* 4H-silicon carbide (space group P63mc), complex formed by phosphorus incorporated on the carbon sublattice and vanadium incorporated on the silicon sublattice, 4H polytype, charge state 0, C_3v symmetry: HSE06 at r2SCAN's lattice mean distance from P to 3 Si neighbours (for the defect's P) 2.153 Å